Simulation summary

Calculations on TiMo2Ni9 (R3m) with PET-OMat-S (machine-learned potential) yield a formation energy per atom of -0.16 eV per atom.
Calculations on hexagonal B4N3As (P-6m2) with PBE+D3(BJ) yield a formation energy per atom of 0.26 eV per atom.
With SevenNet-l3i5+D3(BJ) (machine-learned potential), we obtain for AlB5As6 (P-6m2) a formation energy per atom of 0.61 eV per atom.
Calculations on Sc2Bi2AsCl (P3m1) with PET-MAD-S 1.6 (machine-learned potential) (remark: doubtful: it includes the strain energy of another functional's geometry) yield a formation energy per atom of -0.69 eV per atom.